Within DFT-r2SCAN, the neutral point defect Na_Ag in Na2AgPO4 (I-42m, No. 121) (32-atom cell) is found to have an average nearest-neighbor outward relaxation at the defect site of -0.023 Å and a largest atomic shift in the host crystal of 0.033 Å.